DFT results

Ra$_2$Pt$_2$Ag (Immm, no. 71) / isotropic Eliashberg theory in r²SCAN / T$_c$ obtained from the isotropic Eliashberg equations with the r²SCAN functional: 0.0 K
Co₂MnZrAs₂ (#122), double counting: fixed, bands: r2scan, kelvin: 600 / r²SCAN+DMFT at 600 K with a fixed double counting / sensitivity of the electrical resistivity to a factor-of-ten decrease in the assumed scattering rate: 0.00 % / paramagnetic-state power factor at 600 K from dynamical mean-field theory: 2.9 μW/(cm K²) / electronic thermal conductivity κ$_e$ in the paramagnetic state at 600 K from DMFT: 2.2 W m-1 K-1
HfTaCoNiSi$_2$ (R3m, no. 160) / r²SCAN / crystallographic density D$_x$: 9.71 g cm⁻³ / formation energy with respect to competing phases: 78 meV atom⁻¹ / cohesive energy E$_c$: 6.22 eV per atom
Fe$_3$Cu$_2$Au$_3$ (P4/mmm, no. 123), (110) slab / r²SCAN / vacuum work function: 4.73 eV
Cu$_2$CdSiTeSe$_3$ (Cm, no. 8) / r²SCAN / G-modulus: 25 GPa / Young's modulus (Y): 67 GPa
NiMoN$_2$ (P6$_3$/mmc, no. 194) / r²SCAN, harmonic / volumetric lattice heat capacity C$_V$/V at 298 K from r2SCAN harmonic phonons: 3.2 MJ/(m³·K)
NaMgN (R3m, no. 160), (11$\bar{2}$0) slab / r²SCAN+rVV10 / surface formation energy: 1.21 J/m2
Hf2V2WO12 (Pbcn), (010) surface / r²SCAN / surface formation energy: 0.81 J/m2
Dy$_3$YO$_6$ (Ia$\bar{3}$, no. 206) / HSE (remark: 4f levels left out) / calculated E$_g$ (direct): 5.59 eV / calculated electronic band gap E$_g$ with SOC included: 5.54 eV
PdPb$_3$Bi$_2$ (P4/nmm, no. 129) / linear response in PBEsol / λ: 1.02
KBiO2 (C2/c) / r²SCAN+rVV10 / heat of formation: -1.54 eV per atom
FeCo$_2$Ni (Fm$\bar{3}$m, no. 225) / r²SCAN / largest atomic magnetic moment: 2.94 Bohr magnetons / magnetization: 1.87 T / unsigned degree of spin polarisation at E$_F$: 59 % / FM stabilisation energy against the most favourable competing order: 197 meV per magnetic atom
CuMg(SO$_4$)$_2$ (P2$_1$/c, no. 14) / Boltzmann equation in r²SCAN+U / κ$_C$/(κ$_P$ + κ$_C$) at T = 300 K (r2SCAN+U phonon BTE): 10.14 % / r2SCAN+U BTE mode-averaged phonon linewidth normalized by frequency at 300 K: 2.00 %
BaZnPbSb (I4/mmm, no. 139) / r²SCAN+rVV10 / net magnetization: 0.00 μB/atom
Os$_2$TiAl (Fm$\bar{3}$m, no. 225), (110) slab / GGA-PBEsol / surface formation energy: 2.85 J/m2
LaSi$_3$O$_2$ (P$\bar{3}$m1, no. 164), (0001) slab / r²SCAN / ionisation energy: 4.17 eV